Calculations on AgAl (R-3m) (-1.2% biaxial strain in the (0001) plane) with DFT-LDA yield a V/N of 16 A^3/atom.